DFT results

With EAM (force field), we obtain for the intermetallic AlCu(110) surface (space group P4/mmm, #123) (9.8 Å film) a surface energy σ of 1.43 J/m^2.
Calculations on the As2BeGe(11-20) surface (space group R3m, #160) (5.7 Å film) with MACE-MPA-0 (machine-learned potential) yield a surface energy σ of 0.63 J/m^2.
Calculations on the (010) surface of TiSnO4 (space group Cmmm) (10.1 Å film) with GGA-PBE yield a surface energy σ of 0.72 J/m^2.
Calculations on a (110) slab of CrTaO4 (chromium tantalate) (space group I41md, #109) (4.7 Å film) with PET-OMat-S (machine-learned potential) yield a surface energy σ of 1.11 J/m^2.
Calculations on the (010) surface of Pb2ZrTiO6 (space group Amm2) (12.0 Å film) with DFT-LDA (remark: doubtful: it includes the strain energy of another functional's geometry) yield a surface energy σ of 1.12 J/m^2.
With BLYP, we obtain for a (100) slab of vanadium cobalt silicide (VCoSi) (space group Pnma, #62) (5.9 Å film) (remark: doubtful: it includes the strain energy of another functional's geometry) a surface energy σ of 2.36 J/m^2.
Calculations on the (111) surface of Rh (space group Fm-3m) (11.1 Å film) with GGA-PBE yield a surface energy σ of 2.02 J/m^2.
With PET-OMAD-S (machine-learned potential), we obtain for the intermetallic W4Mo3(110) surface (space group I4/mmm, #139) (6.7 Å film) a surface energy σ of 3.35 J/m^2.
Calculations on the (110) surface of Heusler TiAlRu2 (space group Fm-3m) (6.4 Å film) with GGA-PBEsol yield a surface energy σ of 2.61 J/m^2.
With SevenNet-0 (machine-learned potential), we obtain for the B2 IrY(110) surface (14.3 Å film) a surface energy σ of 1.09 J/m^2.
Calculations on the intermetallic FePtNi(11-20) surface (space group P3m1, #156) (6.7 Å film) with GGA-PBE yield a surface energy σ of 1.93 J/m^2.
With GGA-PBE, we obtain for a (001) slab of hafnium nickel arsenide (HfNi4As2) (space group P42/mnm, #136) (7.5 Å film) a surface energy σ of 1.50 J/m^2.
With GGA-PBE, we obtain for the (11-20) surface of Nb2CN (space group R-3m) (4.7 Å film) (remark: doubtful: it includes the strain energy of another functional's geometry) a surface energy σ of 2.71 J/m^2.
Calculations on the ordered InTe0.5Se0.5(110) surface (space group P4/mmm, #123) (12.2 Å film) with SevenNet-0 (machine-learned potential) yield a surface energy σ of 0.06 J/m^2.
Calculations on the tetragonal palladium(II) fluoride(001) surface (8.7 Å film) with DFT-LDA (remark: doubtful: it includes the strain energy of another functional's geometry) yield a surface energy σ of 0.79 J/m^2.
Calculations on the intermetallic Al3Ag(111) surface (space group Pm-3m, #221) (9.4 Å film) with RPBE (remark: doubtful: it includes the strain energy of another functional's geometry) yield a surface energy σ of 0.51 J/m^2.
Calculations on a (110) slab of hafnium titanium nitride (HfTi2N3) (space group I4/mmm, #139) (4.3 Å film) with PET-MAD-S 1.6 (machine-learned potential) yield a surface energy σ of 1.54 J/m^2.
Calculations on the (100) surface of MgAg3 (space group I4/mmm) (8.2 Å film) with GGA-PBE (remark: doubtful: it includes the strain energy of another functional's geometry) yield a surface energy σ of 0.87 J/m^2.
Calculations on the MnP-type palladium monogermanide(010) surface (5.3 Å film) with GGA-PBE yield a surface energy σ of 1.00 J/m^2.
Calculations on the (100) surface of RuCoNiSi6 (space group Imm2) (3.8 Å film) with DFT-LDA (remark: doubtful: it includes the strain energy of another functional's geometry) yield a surface energy σ of 1.86 J/m^2.
Calculations on the AlB2-type niobium diboride(11-20) surface (space group P6/mmm, #191) (10.8 Å film) with SevenNet-l3i5 (machine-learned potential) yield a surface energy σ of 1.97 J/m^2.
With RPBE, we obtain for the (11-20) surface of HgCdSe2 (space group P3m1) (8.8 Å film) (remark: doubtful: it includes the strain energy of another functional's geometry) a surface energy σ of 0.09 J/m^2.
Calculations on the (100) surface of TaNbAsP (space group Imm2) (10.1 Å film) with GGA-PBEsol yield a surface energy σ of 2.67 J/m^2.
With GGA-PBE, we obtain for the B2 MnV(110) surface (10.1 Å film) (remark: doubtful: it includes the strain energy of another functional's geometry) a surface energy σ of 3.13 J/m^2.
Calculations on the gamma-triphosphorus pentanitride(100) surface (5.2 Å film) with GGA-PBEsol (remark: doubtful: it includes the strain energy of another functional's geometry) yield a surface energy σ of 2.15 J/m^2.
With PET-MAD-S 1.6 (machine-learned potential), we obtain for the ordered Zr0.5Ti0.5GeSi(100) surface (space group C2, #5) (10.9 Å film) a surface energy σ of 1.43 J/m^2.
Calculations on the cubic aluminum nitride(110) surface (space group F-43m, #216) (12.4 Å film) with MEAM (force field) yield a surface energy σ of 1.80 J/m^2.
Calculations on the CN3Ta2W2(100) surface (space group Imm2, #44) (5.8 Å film) with r²SCAN yield a surface energy σ of 3.11 J/m^2.
With GGA-PBE, we obtain for the (110) surface of ZnPb (space group Pm-3m) (12.9 Å film) a surface energy σ of 0.36 J/m^2.
Calculations on the ordered Mg0.5Cd0.5S0.5Se0.5(11-20) surface (space group P3m1, #156) (16.7 Å film) with PBE+D3(BJ) yield a surface energy σ of 0.60 J/m^2.
Calculations on a (001) slab of LiNbO3 (lithium niobate) (space group C2/c, #15) (9.8 Å film) with GGA-PBEsol yield a surface energy σ of 2.27 J/m^2.
Calculations on a (010) slab of Ag3O4 (silver(II,III) oxide) (space group P21/c, #14) (9.2 Å film) with CHGNet 0.3.0 (machine-learned potential) yield a surface energy σ of 0.59 J/m^2.